DFT results

According to LDA (VWN), CrB-type YGe (Cmcm) has an electronic DOS in a window of about ±0.2 eV centered on the Fermi energy of 0.513 states/eV per atom and a ⟨vF⟩ of 4.628 10⁵ m/s.